Nb(CH3)* dissociation to Nb* + CH3* over Si-terminated NbSi2(10-12) was studied in rev-vdW-DF2 (remark: the saddle has no imaginary mode on a rigid slab; an earlier saddle may be higher; the saddle is mainly another motion than the bond's breaking), where its d(Nb–C) at the transition state for the bond being cleaved equals 3.86 Å, its net Bader charge of the adsorbate at the transition state equals 0.05 e and its zero-point energy contribution to the forward activation barrier equals 0.06 eV.